When Co6PtPd in #123 (+3.6% uniaxial strain along [110]) is calculated with PBEsol+DMFT, the calculated energy band gap is 0.00 eV.
When Pb3CdSe2Te2 in #166 (on the lattice of Pb3ZnSe2Te2) is calculated with r2SCAN, the mean distance to the closest neighbouring atom is 3.042 Å and the Cd-site bond length averaged over the 6 nearest neighbours is 2.895 Å.
We ran optB88-vdW on MoPd3Rh5 in #44 (remark: doubtful: it includes the strain energy of another functional's geometry) and found that its enthalpy of formation is -0.06 eV per atom.
We ran PBEsol on lutetium fluoride (LuF3) in #59 and found that its conduction-band effective mass is 0.55 m_e.
We ran HSE12s on GeC2P4 in #224 and found that its calculated energy band gap is 0.00 eV.
We ran HSE06 on Ti6PdSe2 in #189 and found that its lowest Γ-point phonon frequency excluding acoustic modes (imaginary reported as negative) is 129.5 cm^-1.
We ran rSCAN on LaCrC2 in Amm2 (at 8 GPa) and found that its near-Fermi-level density of states (DOS, window half-width ≈ 0.2 eV) is 0.320 states/eV per atom, its avg. Fermi velocity vF is 4.004 10⁵ m/s, its degree of spin polarisation around EF is 25.75 % and its largest local magnetic moment (spin contribution) is 1.774 μB.
We ran AM05 on FeRu4In5 in #123 (at 2.5 GPa) and found that its net magnetization is 0.22 μ_B/atom.